r2SCAN gives the Zr_Al substitutional defect at the (101) symmetric [010]-tilt grain boundary in θ-CuAl2 (substitutional at the most open Al site, one solute per 0.92 nm²) (remark: not checked against measurements; a lower structure of the clean boundary exists) a ΔE_seg from a substitutional site in bulk CuAl2 (negative = attractive) of 0.07 eV.